DFT results

## gaseous SnH3(OH), name: trihydrido(hydroxo)tin
ωB97X-D3(BJ) results
zero-point vibrational energy (ZPVE): 0.914 eV
harmonic wavenumber of the lowest-frequency vibration: 154 cm-1
max. harmonic vib. freq.: 3911 cm-1

## gaseous TaCl5(NMe3), name: pentachloro(trimethylamine)tantalum
ωB97X-D3(BJ) results
zero-point vibrational energy (ZPVE): 3.605 eV

## gaseous Ti(MeCp)Cl3⁻, doublet, anion of: trichloro(methylcyclopentadienyl)titanium
ωB97X-D3(BJ) results
zero-point vibrational energy (ZPVE): 3.158 eV

## gaseous GeI2, name: diiodogermylene
ωB97X-D3(BJ) results
zero-point vibrational energy (ZPVE): 0.037 eV